Task: estimate the r²SCAN result for yttrium nickel silicide (YNi<sub>3</sub>Si<sub>2</sub>) (C2/m).
Answer: closest Ni–Si contact distance 2.22 Å and closest Y–Si contact distance 2.90 Å